Computed values

Q: What does DFT-HSE06 give for scandium substituting for strontium (site 1 of 2) in Sr₆S₅Se [C2/m, no. 12] (1 out of 24) (remark: doubtful)?
A: The substitutional energy is 1.70 eV.

Task: estimate the r2SCAN-L result for phosphorus substituting for carbon (site 2 of 4) in zirconium niobium molybdenum carbide Zr₆NbMoC₈ [C2/m, no. 12] (1 out of 24) (remark: doubtful: it includes the strain energy of another functional's geometry).
Answer: substitutional energy 0.28 eV

Task: estimate the PET-MAD-S 1.6 (machine-learned potential) result for Hf substituting for Ti in TiV5Sn2 [P-4m2] (1 in 4).
Answer: substitutional energy 0.53 eV

Q: What does r2SCAN+SOC give for arsenic substituting for silicon in titanium silicide Ti₃Si [Cmcm, no. 63] (1 out of 8) (remark: doubtful: it includes the strain energy of another functional's geometry)?
A: The substitutional energy is -0.61 eV.

Task: estimate the r2SCAN+D3(BJ)-ATM result for germanium substituting for silicon in strontium iridium silicide SrIrSi [P2₁3, no. 198] (1 out of 8).
Answer: substitutional energy 0.36 eV

Q: What does DFT-r2SCAN give for tantalum substituting for zirconium (8-fold site) in intermetallic Zr₄MnRh₃ [P4/mmm, no. 123] (1 out of 16)?
A: The substitutional energy is 1.17 eV.

Task: estimate the PBEsol+D3 result for copper substituting for magnesium in rubidium magnesium zinc selenide Rb₂MgZn₂Se₄ [C2/m, no. 12] (1 out of 4) (remark: doubtful: it includes the strain energy of another functional's geometry).
Answer: substitutional energy 3.32 eV

Task: estimate the PET-OMAD-S (machine-learned potential) result for Ru substituting for Rh in VRh2Ga [P4/mmm] (1 in 16).
Answer: substitutional energy 0.50 eV

Q: What does DFT-PBEsol give for cobalt substituting for manganese in intermetallic TiMnRuAl [F4̄3m, no. 216] (1 out of 8) (remark: doubtful)?
A: The substitutional energy is -0.99 eV.

Task: estimate the DFT-r2SCAN result for In substituting for Al (next to 2 P and 2 Sb) in Ga4Al2P3Sb3 [Cm] (1 in 6).
Answer: substitutional energy 0.31 eV

Q: What does DFT (LDA) give for cadmium substituting for antimony in Sn₄SbAs₂ [I4̄2m, no. 121] (1 out of 5)?
A: The substitutional energy is -0.12 eV.

Q: What does PET-OMat-S (machine-learned potential) give for boron substituting for nitrogen in strontium indium nitride Sr₄In₂N [I4₁/amd, no. 141] (1 out of 4)?
A: The substitutional energy is 4.07 eV.

Task: estimate the DFT-PBEsol result for Pd substituting for V (site 2 of 4) in SrV4O10 [P-1] (1 in 8) (remark: doubtful).
Answer: substitutional energy 7.16 eV

Task: estimate the r2SCAN+rVV10 result for magnesium substituting for copper in Ba₃Cu₂Fe₂O₅Se₂ [Fmmm, no. 69] (1 out of 4) (remark: not the ground state).
Answer: substitutional energy -1.63 eV

Task: estimate the MACE-MPA-0 (machine-learned potential) result for copper substituting for cadmium in cadmium arsenide CdAs₂ [I4₁22, no. 98] (1 out of 8).
Answer: substitutional energy 0.72 eV

Q: What does PET-OMat-S (machine-learned potential) give for copper substituting for zinc (next to 4 Se) in ordered ZnS₀.₂₅Se₀.₇₅ [P4̄m2, no. 115] (1 out of 16)?
A: The substitutional energy is 1.30 eV.

Q: What does r2SCAN+rVV10 give for indium substituting for cadmium (site 2 of 2) in beryllium cadmium zinc sulfide Be₂Cd₂Zn₃S₇ [Cm, no. 8] (1 out of 6)?
A: The substitutional energy is 1.42 eV.

Q: What does DFT-PBEsol give for niobium substituting for nickel in Ni₂SiO₄ [Fd3̄m, no. 227] (1 out of 8)?
A: The substitutional energy is -2.42 eV.

Task: estimate the vdW-DF3-opt1 result for In substituting for Ge (site 5 of 5) in SnGe5 [P21] (1 in 20) (remark: doubtful: it includes the strain energy of another functional's geometry).
Answer: substitutional energy 0.51 eV

Q: What does DFT-r2SCAN give for Ge substituting for Sb in LiCa3SbO6 [R-3c] (1 in 4)?
A: The substitutional energy is 1.35 eV.

Task: estimate the DFT-PBEsol result for iron substituting for chromium (14-fold site) in intermetallic V₄MoCr₃ [Pmmm, no. 47] (1 out of 12).
Answer: substitutional energy -0.60 eV

Task: estimate the DFT-HSE06 result for aluminum substituting for cobalt (site 1 of 3) in intermetallic RhCo₇ [P6̄m2, no. 187] (1 out of 21) (remark: doubtful).
Answer: substitutional energy -1.28 eV

Q: What does DFT-r2SCAN give for gold substituting for magnesium (site 2 of 2) in Mg₂Cd₄SeTe₅ [Pmm2, no. 25] (1 out of 4)?
A: The substitutional energy is 2.86 eV.

Task: estimate the optPBE-vdW result for hafnium substituting for scandium in NaCl-type ScS (1 out of 16).
Answer: substitutional energy 1.55 eV